Relaxed structures from a DFT study of Ge on Zn's site in ZnTe (F-43m)

They can include metastable forms and reference structures, such as a clean host or a free molecule. Learned potentials proposed many of the starting structures, and made any amorphous part.

A periodic cell (GeTe108Zn107), relaxed in HSE06:
216
Lattice="0 0 18.3418 0 18.3418 0 -18.3418 0 0" pbc="T T T"
Zn -12.224 0.002 -0.002
Zn -6.118 0.001 -0.001
Zn -3.058 3.061 -0.001
Zn 0 6.114 -0.001
Zn -3.059 9.167 -0.002
Zn -9.171 15.285 -0.001
Te -16.695 13.637 1.396
Te -1.628 16.912 1.43
Te -16.81 1.533 1.528
Te -10.696 1.531 1.527
Te -4.608 1.551 1.525
Te -13.753 4.588 1.528
Te -7.648 4.591 1.525
Te -1.528 4.586 1.529
Te -16.812 7.642 1.528
Te -10.69 7.633 1.524
Te -4.588 7.639 1.527
Te -13.727 10.67 1.523
Te -7.645 10.696 1.528
Te -1.53 10.696 1.527
Te -10.699 13.755 1.528
Te -4.59 13.753 1.528
Te -13.753 16.815 1.527
Te -7.643 16.813 1.529
Zn -15.238 0.048 3.051
Zn -9.171 0.002 3.057
Zn -3.092 0.035 3.066
Zn -12.208 3.076 3.055
Zn -6.129 3.072 3.06
Zn 0.001 3.061 3.058
Zn -15.283 6.114 3.057
Zn -9.169 6.113 3.057
Zn -3.058 6.114 3.057
Zn -12.21 9.153 3.059
Zn -6.133 9.151 3.055
Zn 0 9.168 3.057
Zn -15.246 12.19 3.056
Zn -9.171 12.226 3.057
Zn -3.105 12.181 3.051
Ge -18.327 15.271 3.072
Zn -12.225 15.285 3.057
Zn -6.118 15.284 3.058
Te -7.645 1.531 4.587
Te -1.529 1.533 4.589
Te -13.724 1.56 4.593
Te -16.812 4.587 4.587
Te -10.69 4.594 4.592
Te -4.588 4.588 4.587
Te -13.755 7.641 4.587
Te -7.651 7.634 4.592
Te -1.529 7.642 4.586
Te -16.814 10.7 4.585
Te -10.698 10.698 4.587
Te -4.617 10.667 4.593
Te -13.757 13.757 4.585
Te -7.644 13.755 4.587
Te -10.699 16.814 4.586
Te -4.59 16.814 4.589
Te -1.661 13.638 4.704
Te -16.694 16.946 4.704
Zn -12.221 0.003 6.118
Zn -6.118 0.002 6.117
Zn -15.281 3.064 6.118
Zn -9.17 3.059 6.118
Zn -3.059 3.061 6.117
Zn -12.227 6.116 6.117
Zn -6.115 6.113 6.118
Zn 0 6.114 6.116
Zn -15.285 9.171 6.114
Zn -9.173 9.17 6.117
Zn -3.06 9.164 6.118
Zn -12.228 12.228 6.114
Zn -6.121 12.224 6.118
Zn -9.171 15.285 6.116
Zn -0.006 0.048 6.161
Zn -0.001 12.19 6.152
Zn -15.247 15.286 6.152
Zn -3.105 15.291 6.161
Te -10.695 1.532 7.647
Te -4.586 1.529 7.644
Te -13.752 4.589 7.647
Te -7.642 4.585 7.646
Te -1.529 4.588 7.646
Te -16.811 7.641 7.644
Te -10.7 7.643 7.646
Te -4.589 7.638 7.647
Te -13.757 10.7 7.642
Te -7.646 10.695 7.647
Te -16.814 13.757 7.642
Te -10.698 13.755 7.644
Te -7.645 16.814 7.646
Te -1.53 16.815 7.646
Te -16.806 1.56 7.675
Te -1.534 10.67 7.672
Te -4.617 13.749 7.675
Te -13.727 16.819 7.672
Zn -15.281 0.003 9.178
Zn -9.169 0.003 9.173
Zn -3.059 0.002 9.175
Zn -12.226 3.059 9.173
Zn -6.114 3.057 9.172
Zn -0.002 3.076 9.191
Zn -15.282 6.116 9.172
Zn -9.171 6.114 9.172
Zn -3.06 6.112 9.173
Zn -18.339 9.153 9.189
Zn -12.228 9.172 9.17
Zn -6.116 9.169 9.173
Zn -15.285 12.228 9.171
Zn -9.173 12.225 9.172
Zn -3.06 12.224 9.178
Zn -12.21 15.283 9.189
Zn -6.133 15.287 9.191
Zn 0 15.285 9.173
Te -13.752 1.532 10.704
Te -7.641 1.53 10.701
Te -1.53 1.531 10.703
Te -16.807 4.594 10.708
Te -10.698 4.586 10.701
Te -4.587 4.584 10.701
Te -13.753 7.643 10.699
Te -7.643 7.641 10.701
Te -1.533 7.633 10.709
Te -16.812 10.698 10.701
Te -10.7 10.696 10.699
Te -4.589 10.695 10.704
Te -13.755 13.755 10.701
Te -7.651 13.75 10.708
Te -1.529 13.756 10.7
Te -16.812 16.814 10.7
Te -10.69 16.818 10.709
Te -4.588 16.815 10.703
Zn -12.226 0.003 12.23
Zn -6.114 0.003 12.229
Zn 0 0.002 12.228
Zn -15.281 3.059 12.229
Zn -9.17 3.058 12.229
Zn -3.06 3.057 12.228
Zn -12.227 6.114 12.228
Zn -6.115 6.113 12.229
Zn 0 6.113 12.229
Zn -15.282 9.17 12.226
Zn -9.171 9.17 12.228
Zn -3.06 9.169 12.229
Zn -12.227 12.225 12.226
Zn -6.115 12.224 12.229
Zn 0 12.226 12.228
Zn -15.283 15.285 12.228
Zn -9.169 15.285 12.229
Zn -3.058 15.285 12.228
Te -16.807 7.634 13.748
Te -10.691 13.75 13.748
Te -16.811 1.531 13.754
Te -10.698 1.53 13.758
Te -4.587 1.53 13.756
Te -13.753 4.585 13.757
Te -7.642 4.585 13.757
Te -1.532 4.591 13.751
Te -10.698 7.641 13.756
Te -4.587 7.641 13.758
Te -13.752 10.695 13.753
Te -7.642 10.696 13.757
Te -1.529 10.696 13.754
Te -16.812 13.755 13.755
Te -4.588 13.755 13.754
Te -13.753 16.814 13.754
Te -7.648 16.817 13.751
Te -1.528 16.813 13.756
Zn -15.282 0.002 15.281
Zn -9.17 0.003 15.285
Zn -3.058 0.001 15.281
Zn -18.339 3.072 15.27
Zn -12.226 3.057 15.285
Zn -6.115 3.058 15.284
Zn -15.281 6.113 15.283
Zn -9.17 6.113 15.284
Zn -3.06 6.113 15.285
Zn -12.226 9.169 15.283
Zn -6.114 9.17 15.285
Zn -0.002 9.151 15.266
Zn -15.281 12.224 15.278
Zn -9.17 12.224 15.283
Zn -3.059 12.225 15.281
Zn -12.208 15.287 15.265
Zn -6.129 15.282 15.27
Zn 0.001 15.284 15.281
Te -13.755 1.529 16.813
Te -7.643 1.53 16.812
Te -1.532 1.551 16.791
Te -16.811 4.588 16.811
Te -10.698 4.584 16.812
Te -4.587 4.586 16.812
Te -13.752 7.638 16.81
Te -7.641 7.641 16.812
Te -1.53 7.639 16.811
Te -16.806 10.667 16.782
Te -10.695 10.695 16.81
Te -4.586 10.698 16.813
Te -13.724 13.749 16.782
Te -7.645 13.755 16.811
Te -1.529 13.753 16.808
Te -16.81 16.814 16.809
Te -10.696 16.815 16.811
Te -4.608 16.817 16.791
Zn -18.333 0.035 18.307
Zn -15.282 3.061 18.34
Zn -9.17 3.057 18.339
Zn -12.226 6.112 18.339
Zn -6.114 6.113 18.339
Zn -15.281 9.164 18.339
Zn -9.169 9.169 18.339
Zn -12.221 12.224 18.339
Zn -6.118 12.225 18.34
Zn -0.006 12.181 18.294
Zn -15.238 15.291 18.294
Zn -3.092 15.276 18.307

A periodic cell (GeTe108Zn107, charge +1, net moment 1 μB), relaxed in HSE06:
216
Lattice="0 0 18.3418 0 18.3418 0 -18.3418 0 0" pbc="T T T"
Zn -18.337 0 0
Zn -12.228 0 0
Zn -6.119 0 0
Zn -15.282 3.06 -0.001
Zn -9.174 3.06 0
Zn -3.057 3.062 0
Zn -18.339 6.117 -0.001
Zn -12.228 6.116 0
Zn -6.117 6.117 0
Zn -15.283 9.171 0
Zn -9.173 9.171 0
Zn -3.057 9.171 0
Zn -18.339 12.225 0
Zn -12.228 12.226 0
Zn -6.117 12.225 -0.001
Zn -15.282 15.282 0
Zn -9.174 15.282 -0.001
Zn -3.057 15.28 0
Te -16.811 1.528 1.526
Te -10.701 1.53 1.527
Te -4.587 1.53 1.524
Te -13.756 4.586 1.528
Te -7.644 4.587 1.528
Te -1.528 4.588 1.526
Te -16.812 7.643 1.528
Te -10.699 7.643 1.528
Te -4.587 7.644 1.527
Te -13.756 10.699 1.528
Te -7.643 10.699 1.528
Te -1.527 10.698 1.527
Te -16.812 13.755 1.528
Te -10.7 13.755 1.528
Te -4.585 13.754 1.527
Te -13.755 16.812 1.527
Te -7.645 16.813 1.526
Te -1.527 16.812 1.525
Zn -15.277 0.003 3.049
Zn -3.057 0 3.037
Zn -18.331 3.068 3.044
Zn -6.115 3.058 3.048
Zn -3.054 6.121 3.05
Zn -3.06 12.22 3.049
Zn -6.125 15.275 3.044
Zn 0.001 15.284 3.048
Zn -9.178 18.339 3.05
Zn -12.227 3.06 3.054
Zn -15.281 6.118 3.053
Zn -9.173 6.116 3.055
Zn -18.339 9.172 3.054
Zn -12.228 9.171 3.055
Zn -6.117 9.171 3.054
Zn -15.283 12.226 3.055
Zn -9.175 12.224 3.053
Zn -12.229 15.282 3.054
Te -13.754 1.529 4.583
Te -7.648 1.534 4.58
Te -1.527 1.53 4.57
Te -16.811 4.588 4.584
Te -10.7 4.587 4.584
Te -4.591 4.591 4.58
Te -13.756 7.643 4.585
Te -7.644 7.643 4.584
Te -1.528 7.645 4.583
Te -16.812 10.699 4.584
Te -10.7 10.699 4.585
Te -4.585 10.697 4.583
Te -1.523 13.749 4.579
Te -13.755 13.755 4.584
Te -7.644 13.754 4.584
Te -16.806 16.808 4.579
Te -10.702 16.813 4.583
Te -4.586 16.812 4.57
Zn -18.301 0.04 6.072
Zn -12.228 0 6.109
Zn -15.272 3.068 6.103
Zn -9.18 3.058 6.113
Zn -3.016 3.097 6.074
Zn -18.331 6.127 6.103
Zn -12.227 6.117 6.111
Zn -6.115 6.123 6.113
Zn -15.282 9.172 6.111
Zn -9.174 9.171 6.111
Zn -3.057 9.171 6.109
Zn -12.228 12.225 6.111
Zn -6.124 12.215 6.103
Zn 0.001 12.219 6.113
Zn -3.097 15.244 6.072
Zn -15.276 15.284 6.113
Zn -9.184 15.274 6.103
Zn -6.154 18.301 6.074
Te -16.798 1.53 7.641
Te -10.704 1.53 7.641
Te -4.64 1.583 7.588
Te -13.754 4.588 7.642
Te -7.648 4.592 7.637
Te -1.527 4.601 7.641
Te -16.811 7.645 7.643
Te -10.701 7.644 7.641
Te -4.587 7.647 7.641
Te -13.755 10.698 7.641
Te -7.645 10.697 7.642
Te -1.527 10.695 7.641
Te -16.807 13.75 7.637
Te -4.587 13.742 7.641
Te -10.701 13.754 7.643
Te -13.752 16.812 7.641
Te -7.658 16.812 7.641
Te -1.472 16.757 7.584
Zn -18.301 3.098 9.131
Zn -6.155 15.244 9.131
Zn -15.266 0 9.171
Zn -9.191 0 9.171
Ge -3.056 -0.002 9.171
Zn -12.228 3.062 9.171
Zn -6.154 3.097 9.212
Zn -15.278 6.121 9.168
Zn -9.178 6.121 9.174
Zn -3.057 6.134 9.171
Zn -18.337 9.171 9.171
Zn -12.228 9.171 9.171
Zn -6.119 9.171 9.171
Zn -15.277 12.221 9.174
Zn -9.178 12.221 9.168
Zn -3.057 12.209 9.171
Zn -18.302 15.245 9.21
Zn -12.228 15.28 9.171
Te -13.752 1.53 10.701
Te -7.658 1.53 10.701
Te -16.807 4.592 10.705
Te -10.702 4.588 10.7
Te -4.587 4.601 10.701
Te -13.755 7.644 10.701
Te -7.645 7.645 10.7
Te -1.527 7.647 10.701
Te -16.811 10.697 10.7
Te -10.701 10.698 10.701
Te -4.587 10.695 10.701
Te -7.649 13.749 10.705
Te -1.527 13.742 10.701
Te -13.754 13.754 10.7
Te -16.799 16.812 10.701
Te -10.703 16.812 10.701
Te -1.473 1.586 10.755
Te -4.644 16.758 10.756
Zn -12.228 0 12.232
Zn -15.276 3.058 12.229
Zn -9.184 3.068 12.238
Zn -12.229 6.117 12.23
Zn -6.125 6.127 12.238
Zn 0.001 6.123 12.229
Zn -15.282 9.17 12.231
Zn -9.174 9.172 12.231
Zn -3.057 9.171 12.232
Zn -18.332 12.216 12.238
Zn -12.227 12.225 12.231
Zn -6.115 12.219 12.229
Zn -15.273 15.275 12.238
Zn -9.18 15.284 12.229
Zn -6.156 0.04 12.269
Zn -3.097 3.098 12.269
Zn -3.018 15.246 12.267
Zn -18.303 18.303 12.267
Te -16.807 1.533 13.763
Te -10.701 1.528 13.759
Te -4.587 1.53 13.771
Te -13.756 4.587 13.758
Te -7.644 4.588 13.758
Te -1.523 4.592 13.763
Te -16.812 7.643 13.758
Te -10.7 7.643 13.758
Te -4.585 7.645 13.759
Te -13.756 10.699 13.758
Te -7.643 10.699 13.758
Te -1.528 10.697 13.759
Te -16.811 13.754 13.759
Te -10.7 13.755 13.758
Te -4.59 13.75 13.763
Te -13.754 16.813 13.759
Te -7.649 16.808 13.763
Te -1.527 16.812 13.771
Zn -9.179 0.003 15.292
Zn -3.057 0 15.304
Zn -12.229 3.06 15.288
Zn -6.125 3.068 15.298
Zn 0.001 3.058 15.294
Zn -15.283 6.116 15.286
Zn -9.175 6.118 15.288
Zn -3.06 6.122 15.292
Zn -18.339 9.17 15.288
Zn -12.228 9.171 15.287
Zn -6.117 9.172 15.288
Zn -15.281 12.224 15.289
Zn -9.173 12.226 15.287
Zn -3.054 12.221 15.292
Zn -18.332 15.275 15.297
Zn -12.227 15.282 15.288
Zn -6.115 15.284 15.294
Zn -15.278 18.339 15.292
Te -13.755 1.53 16.815
Te -7.645 1.529 16.816
Te -1.527 1.53 16.817
Te -16.812 4.586 16.814
Te -10.7 4.586 16.814
Te -4.586 4.588 16.816
Te -13.756 7.643 16.814
Te -7.643 7.643 16.814
Te -1.527 7.644 16.815
Te -16.812 10.699 16.814
Te -10.699 10.699 16.814
Te -4.587 10.698 16.815
Te -13.756 13.755 16.814
Te -7.643 13.755 16.814
Te -1.528 13.754 16.816
Te -16.811 16.813 16.816
Te -10.701 16.812 16.815
Te -4.587 16.812 16.818

A periodic cell (GeTe108Zn107, charge +2), relaxed in HSE06:
216
Lattice="0 0 18.3418 0 18.3418 0 -18.3418 0 0" pbc="T T T"
Zn -12.19 0 0
Zn -6.152 0 0
Ge -0.002 0.002 -0.002
Zn -9.171 3.065 0
Zn -6.113 6.113 0.004
Zn 0 6.152 0
Zn -15.277 9.171 0
Zn -9.171 9.171 0.001
Zn -3.065 9.171 0
Zn -12.229 12.229 0.005
Zn 0 12.19 0
Zn -9.171 15.277 0
Zn -3.103 3.103 0.079
Zn -15.239 15.239 0.081
Te -16.824 1.515 1.518
Te -10.691 1.531 1.532
Te -4.614 1.53 1.53
Te -13.77 4.571 1.534
Te -7.645 4.589 1.527
Te -1.53 4.614 1.53
Te -16.81 7.65 1.531
Te -10.703 7.638 1.527
Te -4.589 7.645 1.527
Te -13.752 10.696 1.528
Te -7.638 10.703 1.527
Te -1.531 10.691 1.532
Te -16.811 13.726 1.531
Te -10.696 13.752 1.528
Te -4.571 13.77 1.534
Te -13.726 16.811 1.531
Te -7.65 16.81 1.531
Te -1.515 16.824 1.518
Zn -9.171 0 3.065
Zn -3.102 0.08 3.102
Zn -12.216 3.056 3.056
Zn -6.138 3.077 3.077
Zn -0.08 3.102 3.102
Zn -15.285 6.125 3.056
Zn -9.173 6.119 3.06
Zn -3.077 6.138 3.077
Zn -12.222 9.168 3.06
Zn -6.119 9.174 3.06
Zn 0 9.171 3.065
Zn -15.263 12.203 3.078
Zn -9.168 12.222 3.06
Zn -3.056 12.216 3.056
Zn -18.26 15.239 3.103
Zn -12.203 15.264 3.078
Zn -6.125 15.285 3.056
Zn -15.239 18.26 3.103
Te -13.77 1.533 4.571
Te -7.644 1.527 4.589
Te -1.529 1.529 4.615
Te -16.808 4.571 4.572
Te -10.701 4.584 4.585
Te -4.589 4.589 4.589
Te -13.757 7.64 4.585
Te -7.643 7.644 4.585
Te -1.527 7.645 4.589
Te -16.814 10.696 4.59
Te -10.697 10.697 4.586
Te -4.584 10.701 4.585
Te -13.751 13.751 4.59
Te -7.64 13.757 4.585
Te -1.533 13.77 4.571
Te -16.811 16.811 4.616
Te -10.696 16.814 4.59
Te -4.57 16.808 4.572
Zn -6.112 0.004 6.112
Zn -15.286 3.056 6.126
Zn -9.173 3.059 6.119
Zn -3.077 3.077 6.138
Zn -12.226 6.115 6.116
Zn -6.121 6.121 6.121
Zn -0.003 6.113 6.112
Zn -15.282 9.168 6.12
Zn -9.171 9.171 6.117
Zn -3.059 9.174 6.119
Zn -18.337 12.229 6.113
Zn -12.22 12.22 6.122
Zn -6.115 12.226 6.116
Zn -15.264 15.264 6.139
Zn -9.168 15.282 6.12
Zn -3.056 15.286 6.126
Zn -12.229 18.337 6.112
Zn 0 0 6.152
Te -10.704 1.526 7.638
Te -4.589 1.527 7.645
Te -13.757 4.584 7.641
Te -7.644 4.585 7.644
Te -1.527 4.589 7.645
Te -16.815 7.638 7.639
Te -10.7 7.642 7.642
Te -4.585 7.644 7.644
Te -13.756 10.697 7.644
Te -7.642 10.7 7.642
Te -1.526 10.704 7.638
Te -16.814 13.752 7.646
Te -10.697 13.756 7.644
Te -4.584 13.757 7.641
Te -13.752 16.814 7.646
Te -7.638 16.815 7.638
Te -16.81 1.531 7.651
Te -1.531 16.81 7.651
Zn -15.277 0 9.171
Zn -9.171 -0.001 9.171
Zn -3.065 0 9.171
Zn -12.223 3.059 9.168
Zn -6.119 3.06 9.173
Zn 0 3.065 9.171
Zn -15.282 6.119 9.168
Zn -9.171 6.117 9.171
Zn -3.06 6.12 9.173
Zn -12.225 9.171 9.171
Zn -6.117 9.171 9.171
Zn 0.001 9.171 9.171
Zn -15.282 12.222 9.174
Zn -9.171 12.225 9.171
Zn -3.059 12.223 9.168
Zn -12.222 15.282 9.174
Zn -6.119 15.282 9.168
Zn 0 15.277 9.171
Te -13.753 1.527 10.697
Te -7.639 1.527 10.703
Te -1.531 1.531 10.691
Te -16.814 4.589 10.697
Te -10.698 4.585 10.698
Te -4.585 4.585 10.701
Te -13.756 7.644 10.698
Te -7.642 7.642 10.7
Te -1.527 7.639 10.703
Te -16.815 10.703 10.704
Te -10.7 10.7 10.7
Te -4.585 10.698 10.698
Te -13.757 13.757 10.702
Te -7.643 13.757 10.698
Te -1.527 13.753 10.697
Te -16.81 16.81 10.692
Te -10.703 16.815 10.704
Te -4.589 16.815 10.697
Zn -12.229 0.004 12.229
Zn 0 0 12.19
Zn -15.265 3.077 12.204
Zn -9.169 3.06 12.222
Zn -3.057 3.057 12.214
Zn -18.338 6.113 12.229
Zn -12.221 6.121 12.221
Zn -6.116 6.116 12.226
Zn -15.282 9.174 12.223
Zn -9.171 9.171 12.225
Zn -3.06 9.169 12.222
Zn -12.226 12.226 12.226
Zn -6.121 12.221 12.221
Zn -0.003 12.23 12.229
Zn -15.285 15.285 12.216
Zn -9.173 15.282 12.223
Zn -3.077 15.265 12.204
Zn -6.113 18.338 12.229
Te -16.812 1.53 13.728
Te -1.53 16.812 13.728
Te -10.697 1.527 13.753
Te -4.572 1.535 13.769
Te -13.752 4.589 13.753
Te -7.641 4.585 13.757
Te -1.535 4.572 13.769
Te -16.814 7.645 13.753
Te -10.698 7.644 13.757
Te -4.585 7.641 13.757
Te -13.757 10.701 13.758
Te -7.644 10.698 13.757
Te -1.527 10.697 13.753
Te -16.808 13.77 13.771
Te -10.701 13.757 13.758
Te -4.589 13.752 13.753
Te -13.77 16.808 13.771
Te -7.645 16.815 13.753
Zn -15.24 0.08 15.24
Zn -18.263 3.104 15.238
Zn -0.08 15.24 15.24
Zn -3.104 18.263 15.238
Zn -9.171 0 15.277
Zn -12.204 3.077 15.265
Zn -6.127 3.057 15.285
Zn -15.265 6.138 15.265
Zn -9.169 6.12 15.282
Zn -3.057 6.127 15.285
Zn -12.223 9.173 15.283
Zn -6.119 9.169 15.282
Zn 0 9.171 15.277
Zn -15.286 12.216 15.286
Zn -9.173 12.223 15.283
Zn -3.077 12.204 15.265
Zn -12.216 15.286 15.286
Zn -6.138 15.265 15.264
Te -13.727 1.53 16.812
Te -7.65 1.531 16.811
Te -1.52 1.52 16.822
Te -16.812 4.614 16.812
Te -10.697 4.589 16.815
Te -4.572 4.572 16.807
Te -13.753 7.644 16.815
Te -7.638 7.639 16.815
Te -1.531 7.65 16.811
Te -16.81 10.691 16.811
Te -10.704 10.704 16.815
Te -4.589 10.697 16.815
Te -1.529 13.727 16.812
Te -13.77 13.77 16.809
Te -7.644 13.753 16.815
Te -16.824 16.824 16.827
Te -10.691 16.81 16.811
Te -4.614 16.812 16.812
Zn -15.24 3.102 18.262
Zn -12.23 6.112 18.338
Zn -6.112 12.23 18.338
Zn -3.102 15.24 18.262

A periodic cell (GeTe108Zn107, charge +2), relaxed in HSE06:
216
Lattice="0 0 18.3418 0 18.3418 0 -18.3418 0 0" pbc="T T T"
Zn -18.334 0 0
Zn -12.228 -0.001 0
Zn -6.122 0 0
Zn -9.177 3.06 0.002
Zn -3.057 3.065 0
Zn -12.228 6.117 0
Zn -6.117 6.119 0.002
Zn -15.282 9.171 0
Zn -9.174 9.171 0
Zn -3.056 9.171 0
Zn -18.339 12.222 0.003
Zn -12.228 12.225 0
Zn -15.279 15.282 0.003
Zn -3.057 15.277 0
Te -16.81 1.527 1.527
Te -10.696 1.527 1.532
Te -4.588 1.531 1.521
Te -13.755 4.585 1.527
Te -7.642 4.585 1.53
Te -1.53 4.589 1.526
Te -16.814 7.644 1.527
Te -10.699 7.642 1.529
Te -4.584 7.638 1.532
Te -13.757 10.7 1.529
Te -7.642 10.698 1.527
Te -1.53 10.703 1.533
Te -16.814 13.757 1.531
Te -10.701 13.756 1.527
Te -4.584 13.753 1.527
Te -13.76 16.815 1.533
Te -7.646 16.814 1.526
Te -1.526 16.81 1.521
Zn -3.057 0 3.019
Zn -18.322 3.077 3.033
Zn -6.114 3.057 3.044
Zn -15.278 6.121 3.05
Zn -9.178 12.221 3.05
Zn -6.134 15.265 3.033
Zn -0.001 15.286 3.046
Zn -15.286 0.003 3.058
Zn -12.226 3.06 3.051
Zn -9.173 6.116 3.055
Zn -3.053 6.113 3.058
Zn -18.339 9.174 3.052
Zn -12.228 9.171 3.054
Zn -6.117 9.169 3.051
Zn -15.283 12.226 3.056
Zn -3.061 12.23 3.059
Zn -12.231 15.282 3.052
Zn -9.17 18.338 3.058
Te -13.754 1.527 4.582
Te -7.629 1.535 4.599
Te -1.527 1.53 4.557
Te -16.809 4.589 4.582
Te -10.698 4.585 4.586
Te -4.592 4.572 4.599
Te -13.755 7.644 4.586
Te -7.642 7.641 4.586
Te -1.53 7.645 4.582
Te -16.814 10.701 4.587
Te -10.701 10.698 4.586
Te -4.584 10.697 4.582
Te -13.758 13.757 4.587
Te -7.646 13.752 4.582
Te -1.523 13.771 4.601
Te -16.827 16.808 4.601
Te -10.702 16.814 4.582
Te -4.587 16.812 4.557
Zn -12.228 0 6.106
Zn -18.297 0.079 6.069
Zn -15.261 3.077 6.094
Zn -9.184 3.057 6.114
Zn -2.978 3.104 6.067
Zn -18.322 6.138 6.094
Zn -12.226 6.119 6.111
Zn -6.114 6.127 6.114
Zn -15.28 9.173 6.111
Zn -9.176 9.169 6.111
Zn -3.057 9.171 6.106
Zn -12.23 12.223 6.112
Zn -6.134 12.204 6.094
Zn -0.001 12.216 6.115
Zn -3.137 15.24 6.069
Zn -15.273 15.286 6.115
Zn -9.195 15.265 6.094
Zn -6.16 18.263 6.067
Te -16.784 1.529 7.642
Te -10.707 1.531 7.64
Te -13.754 4.589 7.644
Te -7.629 4.572 7.636
Te -1.527 4.614 7.641
Te -16.81 7.644 7.644
Te -10.696 7.638 7.644
Te -4.588 7.65 7.64
Te -13.761 10.704 7.645
Te -7.646 10.697 7.644
Te -1.526 10.691 7.64
Te -4.587 13.727 7.642
Te -16.828 13.771 7.638
Te -10.701 13.753 7.644
Te -13.748 16.81 7.64
Te -7.671 16.812 7.641
Te -4.577 1.519 7.652
Te -1.539 16.823 7.656
Zn -18.297 3.102 9.091
Zn -6.159 15.24 9.091
Zn -15.247 0 9.171
Zn -9.209 0 9.171
Ge -3.059 0.002 9.169
Zn -12.228 3.065 9.171
Zn -6.161 3.104 9.25
Zn -15.286 6.112 9.167
Zn -9.17 6.113 9.175
Zn -3.057 6.151 9.171
Zn -18.334 9.171 9.171
Zn -12.228 9.171 9.172
Zn -6.122 9.171 9.171
Zn -15.286 12.229 9.175
Zn -9.169 12.229 9.167
Zn -3.057 12.191 9.171
Zn -12.228 15.277 9.171
Zn -18.296 15.239 9.252
Te -13.748 1.531 10.702
Te -7.671 1.53 10.701
Te -1.539 1.515 10.689
Te -16.827 4.57 10.705
Te -10.702 4.589 10.698
Te -4.587 4.614 10.701
Te -13.76 7.638 10.698
Te -7.646 7.645 10.698
Te -1.526 7.65 10.702
Te -16.809 10.696 10.699
Te -10.695 10.703 10.698
Te -4.588 10.691 10.702
Te -1.526 13.726 10.702
Te -13.753 13.752 10.699
Te -7.627 13.77 10.705
Te -16.783 16.811 10.702
Te -10.707 16.81 10.702
Te -4.572 16.824 10.689
Zn -12.228 0 12.236
Zn -15.273 3.056 12.227
Zn -9.195 3.077 12.248
Zn -12.231 6.119 12.231
Zn -6.134 6.138 12.248
Zn -0.001 6.125 12.227
Zn -15.279 9.168 12.231
Zn -9.176 9.174 12.231
Zn -3.057 9.171 12.236
Zn -18.321 12.203 12.249
Zn -12.225 12.222 12.231
Zn -6.113 12.216 12.227
Zn -15.26 15.264 12.249
Zn -9.182 15.285 12.227
Zn -6.159 0.08 12.273
Zn -3.137 3.102 12.273
Zn -2.976 15.239 12.273
Zn -18.296 18.261 12.274
Te -16.828 1.533 13.742
Te -1.523 4.57 13.742
Te -4.59 13.771 13.742
Te -7.627 16.808 13.742
Te -10.701 1.527 13.76
Te -4.587 1.529 13.786
Te -13.758 4.584 13.755
Te -7.646 4.589 13.76
Te -16.814 7.639 13.756
Te -10.701 7.643 13.756
Te -4.584 7.644 13.76
Te -13.754 10.697 13.757
Te -7.641 10.701 13.755
Te -1.529 10.696 13.761
Te -16.808 13.751 13.761
Te -10.697 13.757 13.756
Te -13.753 16.814 13.761
Te -1.526 16.811 13.787
Zn -9.169 0.003 15.283
Zn -3.057 0 15.322
Zn -12.23 3.059 15.29
Zn -6.134 3.077 15.309
Zn -0.001 3.056 15.297
Zn -15.283 6.115 15.287
Zn -9.178 6.121 15.292
Zn -3.06 6.112 15.283
Zn -18.339 9.168 15.291
Zn -12.228 9.171 15.288
Zn -6.116 9.173 15.29
Zn -15.277 12.22 15.293
Zn -9.172 12.226 15.287
Zn -3.053 12.229 15.283
Zn -18.321 15.264 15.31
Zn -12.225 15.282 15.291
Zn -6.113 15.286 15.297
Zn -15.286 18.337 15.284
Te -13.761 1.526 16.809
Te -7.646 1.527 16.816
Te -1.526 1.531 16.822
Te -16.814 4.584 16.811
Te -10.701 4.585 16.815
Te -4.584 4.589 16.816
Te -13.757 7.642 16.813
Te -7.642 7.644 16.815
Te -1.53 7.638 16.809
Te -16.813 10.697 16.815
Te -10.699 10.7 16.813
Te -4.583 10.704 16.809
Te -13.754 13.756 16.815
Te -7.641 13.757 16.811
Te -1.529 13.752 16.817
Te -16.809 16.814 16.817
Te -10.695 16.815 16.809
Te -4.588 16.81 16.822
Zn -15.28 3.059 18.339
Zn -18.339 6.119 18.339
Zn -6.116 12.223 18.339
Zn -9.176 15.282 18.339
